Simulation summary

formula & system & functional & remark & result \\
\hline
Ag at the Σ17 (530)[001] STGB in bcc Mo & one solute atom per 0.87 nm² & PBEsol & only its sign in r2SCAN was checked against measurements & Δ(2γ_int) per solute atom in the Rice-Wang model, solute at its most stable site on either fracture surface (negative = embrittling) -1.67 eV \\
Al at the Σ13 (431)[$\bar{1}$11] STGB in fcc Cu & one solute atom per 0.98 nm² & PBEsol & only its sign in r2SCAN was checked against measurements & Δ(2γ_int) per solute atom in the Rice-Wang model, solute at its most stable site on either fracture surface (negative = embrittling) 0.07 eV \\
F at the [1$\bar{2}$10](10$\bar{1}$2) STGB in hcp Ru (tilt axis [1$\bar{2}$10], boundary plane (10$\bar{1}$2)) & one solute atom per 0.69 nm² & r²SCAN & only its sign was checked against measurements & solute-induced change in the work of separation per solute atom in the Rice-Wang model, solute staying where cleavage leaves it (negative = embrittling) -2.88 eV; work of separation with solute minus that without, per area (solute not moved to another surface site after cleavage) -0.67 J/m^2 \\
O impurity at the Σ7 (321)[$\bar{1}$11] symmetric tilt grain boundary of face-centered cubic Ir & one solute atom per 0.83 nm² & PBEsol & only its sign in r2SCAN was checked against measurements & solute-induced change in the work of separation per solute atom in the Rice-Wang model, solute staying where cleavage leaves it (negative = embrittling) -2.19 eV \\
Ti at the Mo(110)/TiN(111) coincidence interface with N-terminated TiN & one solute atom per 0.98 nm², matched at 14:13 surface cells, rotated by 0.8°, TiN strained by 0.2% and -2.7% & r²SCAN & this method missed its lab check; an idealized interface, with no sites tried inside the TiN; the fracture surfaces are metastable & Rice-Wang change in work of separation per solute atom, solute on the Mo fracture surface (negative if embrittling) 1.12 eV; change in work of separation per unit area (solute on the Mo fracture surface) 0.18 J/m^2 \\